Computed values

As3In7Sb4 [R3m], substitutional Sn on the Sb site (Sn_Sb) (site 4 of 4), 8.33% Sn doping; BEEF-vdW (remark: doubtful); net spin magnetization integrated over the cell: 0.257 μ_B; maximum atom-resolved spin moment: 0.030 μ_B
14H-lead iodide [P3m1], freestanding sheet, 2L; r2SCAN+rVV10; electron affinity (EA): 3.73 eV
Rh5W(10-10) surface [P-62m], film thickness 8.1 Å; PBEsol; surface energy γ: 3.05 J/m2
Cr21NbV2 [C2/m]; r2SCAN; average volume per atom: 11.7 Å3/atom